Simulation summary

SrAu₃Bi₃ (No. 176) by r²SCAN+rVV10 -> density of states at the Fermi energy 0.23 per eV per atom
GaCr₃VSe₈ (No. 160) by r²SCAN -> density of states at the Fermi energy 0.32 per eV per atom
MgVPt₂ (No. 123) by r²SCAN -> density of states at the Fermi energy 0.41 per eV per atom
La₂IrCu (No. 38) by r²SCAN -> density of states at the Fermi energy 0.83 per eV per atom
La2IrPt3As4 (P-4m2) by r²SCAN -> density of states at the Fermi energy 0.31 per eV per atom
ZrNi₄B₄ (No. 137) by r²SCAN -> density of states at the Fermi energy 0.47 per eV per atom
ZrCuIn (No. 186) by r²SCAN -> density of states at the Fermi energy 0.26 per eV per atom
Ba₄AmO₅ (No. 79) by r²SCAN -> density of states at the Fermi energy 0.17 per eV per atom